First-principles data

Ag2GeTe3 [Cc] by r²SCAN+rVV10 => compression modulus 35 GPa
Pt8Ag [I4/mmm] by r2SCAN meta-GGA => compression modulus 250 GPa
Fe3Ir [P4/mmm] by r2SCAN meta-GGA => compression modulus 218 GPa
TiPd2Al3 [P4/mmm] by r2SCAN meta-GGA => compression modulus 149 GPa
TiVMoGa [F-43m] by r2SCAN meta-GGA => compression modulus 162 GPa
Tl5Te3 [I4/mcm] by r²SCAN+rVV10 => compression modulus 32 GPa
LaMg6Zn6 [Immm] by r2SCAN meta-GGA => compression modulus 59 GPa
Sr2NiGe [R3m] by r²SCAN+rVV10 => compression modulus 27 GPa
VRu2Ir [Ama2] by r2SCAN meta-GGA => compression modulus 307 GPa
LaPdBN [P4/nmm] by r2SCAN meta-GGA => compression modulus 151 GPa
Ba5Ga2N4 [Cmce] by r²SCAN+rVV10 => compression modulus 43 GPa
Rb2NpCl6 [Fm-3m] by r²SCAN+rVV10 => compression modulus 17 GPa
ZrPdPtIn [F-43m] by r2SCAN meta-GGA => compression modulus 165 GPa
Sr3MoO6 [C2/m] by r2SCAN meta-GGA => compression modulus 113 GPa
Zr4Ru [I4/m] by r2SCAN meta-GGA => compression modulus 113 GPa
Ba4SrO5 [I4/m] by r2SCAN meta-GGA => compression modulus 78 GPa